First-principles data

We ran r²SCAN+rVV10 on PdGe4 (space group P4/nbm) and found that its ρλ along the worst axis is 12.6 ×10⁻¹⁶ Ω m².

When TiV3B4 (titanium vanadium boride) (space group Pmm2, orthorhombic) is calculated with r2SCAN, the ρλ along the worst axis is 22.3 ×10⁻¹⁶ Ω m².

We ran r2SCAN on BaIr2Si2 (barium iridium silicide) (space group Fddd, orthorhombic) and found that its ρλ along the worst axis is 36.8 ×10⁻¹⁶ Ω m².

We ran r2SCAN on intermetallic Sc3PtGa2 (space group P4/mmm, tetragonal) and found that its ρλ along the worst axis is 26.9 ×10⁻¹⁶ Ω m².

When Y4CP (space group C2/c, monoclinic) is calculated with r²SCAN+rVV10, the ρλ along the worst axis is 78.3 ×10⁻¹⁶ Ω m² and the current spin polarisation P is 12 %.

We ran r²SCAN+rVV10 on Rb4PaNp3Te8 (space group R-3m) and found that its ρλ along the worst axis is 306 ×10⁻¹⁶ Ω m² and its current spin polarisation P is 100 %.

When intermetallic TaMn2Fe5 (space group I4/mmm, tetragonal) is calculated with r2SCAN, the ρλ along the worst axis is 43.0 ×10⁻¹⁶ Ω m².

When Y2NiRu (space group Amm2) is calculated with r2SCAN, the ρλ along the worst axis is 36.6 ×10⁻¹⁶ Ω m².

We ran r2SCAN on intermetallic Sm2Co3Ga9 (space group Cmcm, orthorhombic) and found that its ρλ along the worst axis is 40.7 ×10⁻¹⁶ Ω m².

We ran r2SCAN on SrPd4CuSb2 (strontium palladium copper antimonide) (space group R-3m, rhombohedral) and found that its ρλ along the worst axis is 31.2 ×10⁻¹⁶ Ω m².

When Ba2CuAuN (barium copper gold nitride) (space group P4/mmm, tetragonal) is calculated with r²SCAN+rVV10, the ρλ along the worst axis is 21.9 ×10⁻¹⁶ Ω m².

We ran r²SCAN+rVV10 on Sr10As4O3 (space group I4/mmm, tetragonal) and found that its ρλ along the worst axis is 120 ×10⁻¹⁶ Ω m².

We ran r2SCAN on Mo4Al3 (space group I4/mmm) and found that its ρλ along the worst axis is 49.6 ×10⁻¹⁶ Ω m² and its current spin polarisation P is 14 %.

We ran r²SCAN+rVV10 on La5ZnSe4 (lanthanum zinc selenide) (space group I4/m, tetragonal) and found that its ρλ along the worst axis is 43.9 ×10⁻¹⁶ Ω m².

We ran r2SCAN on MgAu5Ge (magnesium gold germanide) (space group P4/mmm, tetragonal) and found that its ρλ along the worst axis is 11.6 ×10⁻¹⁶ Ω m².

We ran r2SCAN on intermetallic La3CuSn3 (space group C2/m, monoclinic) and found that its ρλ along the worst axis is 74.7 ×10⁻¹⁶ Ω m².